Q: What does HSE06 give for monoclinic In2SrBa2O6 in C2/m?
A: The formation energy is -2.19 eV/atom.

Task: estimate the a search for surface states (r2SCAN+rVV10) result for Mg3Be4Te7 in C2 (remark: may differ on a face or cut of like energy).
Answer: calculated semilocal surface band gap 2.38 eV

Q: What does r²SCAN give for the (02-21) surface of Ni4CoTe8 in P-3m1 (no spin)?
A: The work function is 4.93 eV.

Task: estimate the r²SCAN result for the (221) facet of tetragonal TaHf2Ge2 in P4/mbm.
Answer: work function 4.06 eV

Task: estimate the r2SCAN (on a learned potential's structures, which DFT didn't relax again where its forces were small, with any size correction from that potential's own relaxations) result for orthorhombic SO3 in P212121 (ion: H, by: interstitial, directions: 3).
Answer: migration barrier for interstitial H in all three directions 0.19 eV

Q: What does r²SCAN give for BaMgSb in P4/nmm?
A: The bulk modulus is 29 GPa.

Task: estimate the r2SCAN+rVV10 result for trigonal W8Hf3Na3N16 in P-3m1.
Answer: density 11.38 g/cm³, energy above competing phases 78 meV/atom, cohesive energy 6.49 eV/atom and states at Fermi level 0.10 per eV per atom

Task: estimate the r2SCAN+rVV10 result for NiPtP4 in P21/c.
Answer: formation energy -0.60 eV/atom